| crystal | symmetry | theory | result |
|---|---|---|---|
| FrY₃F₁₀ | Fm3̄m, No. 225 | r2SCAN meta-GGA | rms vibrational amplitude of francium along a single axis at T = 298 K 0.091 Å; rms vibrational amplitude of yttrium along a single axis at T = 298 K 0.069 Å; rms vibrational amplitude of fluorine along a single axis at T = 298 K 0.100 Å |
| FeGaIrO₆ | P3̄1c, No. 163 | r2SCAN+U | rms vibrational amplitude of iron along a single axis at T = 298 K 0.070 Å; rms vibrational amplitude of gallium along a single axis at T = 298 K 0.067 Å; rms vibrational amplitude of iridium along a single axis at T = 298 K 0.052 Å; rms vibrational amplitude of oxygen along a single axis at T = 298 K 0.071 Å |
| YBiFe₂O₆ | R3, No. 146 | r2SCAN+U | rms vibrational amplitude of yttrium along a single axis at T = 298 K 0.077 Å; rms vibrational amplitude of bismuth along a single axis at T = 298 K 0.077 Å; rms vibrational amplitude of iron along a single axis at T = 298 K 0.069 Å; rms vibrational amplitude of oxygen along a single axis at T = 298 K 0.084 Å |
| GdCu₄Ag | F4̄3m, No. 216 | r2SCAN meta-GGA | rms vibrational amplitude of gadolinium along a single axis at T = 298 K 0.078 Å; rms vibrational amplitude of copper along a single axis at T = 298 K 0.086 Å; rms vibrational amplitude of silver along a single axis at T = 298 K 0.094 Å |
| CaAgSb | Pnma | r2SCAN meta-GGA | rms vibrational amplitude of calcium along a single axis at T = 298 K 0.108 Å; rms vibrational amplitude of silver along a single axis at T = 298 K 0.146 Å; rms vibrational amplitude of antimony along a single axis at T = 298 K 0.101 Å |
| CaCoTeO₆ | C2, No. 5 | r2SCAN+U | rms vibrational amplitude of calcium along a single axis at T = 298 K 0.083 Å; rms vibrational amplitude of cobalt along a single axis at T = 298 K 0.062 Å; rms vibrational amplitude of tellurium along a single axis at T = 298 K 0.061 Å; rms vibrational amplitude of oxygen along a single axis at T = 298 K 0.082 Å |
| NbP | P6̄m2, No. 187 | r2SCAN meta-GGA | rms vibrational amplitude of niobium along a single axis at T = 298 K 0.051 Å; rms vibrational amplitude of phosphorus along a single axis at T = 298 K 0.060 Å |
| BeP₂ | C2/c, No. 15 | r2SCAN meta-GGA | rms vibrational amplitude of beryllium along a single axis at T = 298 K 0.081 Å; rms vibrational amplitude of phosphorus along a single axis at T = 298 K 0.070 Å |